First-principles data

## bare Rh(111), surface Rh atom (bonded to H and 9 Rh; level with the adsorbate-free surface's top heavy atom; one of 2 alike) beside reacted HCOOH (split into CHO2 (on Rh) and H (on Rh)), coverage 1.01 per nm²
RPBE ΔSCF on r2SCAN+rVV10 geometries results
remark: other products may be lower
Rh 3d5/2 binding energy (referenced to the Fermi level, calibrated to one measured line): 306.73 eV
rhodium 3d5/2 core-electron binding energy shift (ΔCEBE) from the same level in the substrate: -0.49 eV